Calculations on a shorted capacitor of tetragonal (P4mm) PbTiO3 (001) between Al(001) electrodes (16 cation planes thick, ending in TiO2 below and PbO above, fcc Al strained to fit the film, abrupt single-domain model) with r²SCAN+rVV10 (remark: not checked against measurements; carriers spilled into the film in r2SCAN+rVV10, so barriers and fields reflect a pinned band edge, not the interface; an electrode reconstructed) yield a top electrode (TE) bias at which neither polarisation direction is energetically favoured (first-order approximation) of 0.38 V.
With r²SCAN+rVV10, we obtain for a shorted capacitor of polar (Pca21) Hf0.5Zr0.5O2 (001) between O-ended RuO2(100) electrodes (8 cation planes thick, ordered alloy, rutile RuO2 strained to fit the film, abrupt single-domain model, polarization counted from cubic fluorite, with 1/2 N added for each outermost cation at its top interface) (remark: not checked against measurements) a top electrode (TE) bias at which neither polarisation direction is energetically favoured (first-order approximation) of 0.68 V.